CaMg3Se4 [No. 8] (uniaxial strain ε = -3.6% along [010]) was studied in HSE, where its computed Eg equals 3.44 eV.
Within DD-r²SCANH, Rb6OTe2 [No. 225] (cell parameters taken from Cs6OTe2) is found to have a computed Eg of 2.82 eV.